First-principles data

When orthorhombic P1 V2 (space group No. 62) (r²SCAN geometry, b < a < c setting) is calculated with LAK, the areal ballistic conductance for transport normal to the (001) plane is 0.561 ×10¹⁵ S/m², the areal ballistic conductance for transport normal to the (100) plane is 0.671 ×10¹⁵ S/m², the areal ballistic conductance for transport normal to the (010) plane is 0.581 ×10¹⁵ S/m², the areal ballistic conductance for transport normal to the (110) plane is 0.597 ×10¹⁵ S/m², the areal ballistic conductance for transport normal to the (101) plane is 0.629 ×10¹⁵ S/m² and the areal ballistic conductance for transport normal to the (011) plane is 0.579 ×10¹⁵ S/m². We ran PBEsol on r2SCAN geometries on Mo on Ta's site at the coherent twin boundary on (112) in Ta (space group Im-3m) (after sliding sideways from the ideal structure) (remark: not checked against measurements) and found that its segregation energy at the site closest to the fault plane (negative = bound) is 0.216 eV and its ΔE_seg (most favorable site near the fault, negative = segregation favored) is 0.000 eV. When HfO₂, tetragonal, S.G. P42/nmc (film constrained in plane to the (011) net of the polar phase, biaxially strained by 0%, in its own energetically favored orientation) is calculated with r2SCAN+rVV10, the average transverse effective charge Z*T of Hf is 5.26 e and the average transverse effective charge Z*T of O is -2.63 e. When the band of the rock of CH3 bonded to N (the 3rd highest in wavenumber of 4 such; one mode per cell) at the reacting site after the step O-H* + SiMe2(NMe2)2 → O-SiMe2(NMe2)* + HNMe2 on α-cristobalite SiO₂(101) slab bearing 4.9 single silanols (≡Si-OH) per square nanometer of surface (cell area 1.6 nm²) is calculated with rev-vdW-DF2 (remark: such values missed their lab check in r2SCAN+rVV10; the product may have lower forms), the harmonic frequency is 1083 1/cm. When S adatom on a freestanding 2H-WSe₂ monolayer is calculated with hybrid DFT (HSE06) (remark: the same atoms are lower as another defect; not checked against measurements), the binding energy of the free neutral atom to the sheet (positive if bound) is 1.34 eV. We ran HSE06-D3(BJ)//r2SCAN+rVV10 on the reaction MoF6 → MoF5* + F* (opening one of the surface's Si-N bonds) on amorphous Si₂N₂O (1.7 NH₂/nm², 3.4 OH/nm², 3.4 NH/nm²) (1.18 nm² supercell) (remark: r2SCAN+rVV10 missed its lab check on barriers; a higher saddle may lie on the way; its edge-sharing tetrahedra may be unusually reactive; one patch of a glass that a learned potential made; the slab has a lower form) and found that its saddle-point energy relative to the isolated reactants is 0.47 eV. We ran CCSD(T)//ωB97X-D3(BJ) on the gas-phase dissociative ionization e⁻ + SiMe2(OMe) → SiMe2 + OCH3⁺ (rearranged) + 2 e⁻ (remark: not checked against measurements) and found that its thermodynamic energy threshold E_thr at 0 K is 10.92 eV. When the elementary step SiCl(CH₃)₂* + * → Si(CH₃)₂* + Cl* on Ru(0001) is calculated with rev-vdW-DF2, the Si-Cl bond length in the transition state (breaking bond) is 2.58 Å, the ν‡ (magnitude of the imaginary frequency, fixed slab) is 68 1/cm, the total net Bader charge of the adsorbed species in the TS geometry is 0.03 e and the ΔZPE‡ (forward) is -0.03 eV. We ran DFT (r2SCAN) on the asymmetric 35.4° grain boundary (1 -4 1)/(-11 -4 5) (Σ27) in CsCl-type OsAl (remark: not checked against measurements) and found that its GBE is 1.72 J/m2. When a defect pair of interstitial oxygen and silicon on the nitrogen site (Oᵢ–Si_N) in β-Si₃N₄ (charge -3, on the N site with 3 Si at 1.73 to 1.74 Å, atom: Si with 4 Si at 2.22 to 2.48 Å, 1 O at 2.70 Å and 3 N at 2.78 to 2.88 Å, part of the defect) is calculated with HSE06 ΔSCF on r2SCAN geometries (remark: such values missed their lab check; the frozen core may make Si's shifts 10 to 20% too large), the Si 2p binding energy shift with respect to the pristine bulk is -6.57 eV. When R3m InGaZnO₄ with 11.1% of the Ga atoms replaced by W (1.4×10²¹ cm⁻³) (periodically doped crystal, Ga and Zn segregated by layer, neutral dopants in a Cs configuration, cell held at the pristine r2SCAN size and shape, no spin-orbit interaction) is calculated with TASK on r2SCAN geometries (remark: the same calculation in HSE06 missed its lab check; another form is close in energy, and other methods may prefer it; the mass is rough, as the band is strongly mixed), the optical effective mass of electrons m*_opt is 0.576 mₑ and the unscreened free-carrier plasma energy is 1.81 eV. We ran a collision-limit estimate on CCSD(T)//PBE0-D3(BJ) with Lindemann falloff on the gas-phase reaction Al(C2H5)2(acac) → Al(C2H5)(acac) + C2H5 (acac: acetylacetonate) (remark: not checked against measurements) and found that its decadic logarithm of the maximum rate coefficient in s⁻¹ at 300 °C in 100 Pa of N₂ is -7.3.